First-principles data

a-SiO$_2$ surface, OH coverage 4.1 nm⁻², reaction O-H* + O-Si(SiCl3)Cl2* → (O)2Si(SiCl3)Cl* + HCl (later ligand exchange; following O-H* + Si2Cl6 → O-Si(SiCl3)Cl2* + HCl; the grafted Si is bonded to one O of the surface; SiCl3 = trichlorosilyl), lateral cell area of 1.45 nm² by transition-state theory on RPBE//r2SCAN+rVV10 (remark: r2SCAN+rVV10 missed its lab check on barriers; may be largely strain; one patch of a glass that a learned potential made) → log₁₀ of the first-order rate constant for barrier crossing at 100 °C, in s⁻¹ -9.8, log₁₀ of the first-order rate constant for barrier crossing at 200 °C, in s⁻¹ -5.3, log₁₀ of the first-order rate constant for barrier crossing at 300 °C, in s⁻¹ -2.3, log₁₀ of the first-order rate constant for barrier crossing at 400 °C, in s⁻¹ -0.2
low-density a-InGaZnO$_4$ model with ρ = 4.75 g·cm⁻³, O atom (bonded to 3 In and 1 Ga at 1.87 to 2.25 Å), defect-free quenched configuration #4 by HSE06 on r2SCAN geometries (remark: such values missed their lab check; a learned potential made the glass) → nuclear quadrupole coupling constant C_Q of ¹⁷O 2.47 MHz